According to r2SCAN, a (11-22) slab of CrNb₂N₃ (P-62m) has an E_surf of 2.47 J m⁻².

According to r2SCAN, a (10-12) slab of Cd₃CoCr₈S₁₆ (P6₃mc) (remark: may be polar) has an E_surf of 0.90 J m⁻².

At the r2SCAN level, the (010) surface of calciborite (CaB2O4) (Pccn) shows an E_surf of 0.44 J m⁻².

According to r2SCAN+U, a (02-21) slab of La₂MgGeO₆ (R3) has an E_surf of 1.45 J m⁻².

According to r2SCAN, the (021) surface of B4C (Cm) (remark: may be polar) has an E_surf of 3.40 J m⁻².

At the r2SCAN level, a (110) slab of BiTiOsO₆ (P2₁) (remark: may be polar) shows an E_surf of 0.91 J m⁻².

According to r2SCAN, a (012) slab of V₈MoGe (P2/m) has an E_surf of 2.59 J m⁻².

According to r2SCAN, the (201) surface of BeV2O6 (C2) has an E_surf of 0.45 J m⁻².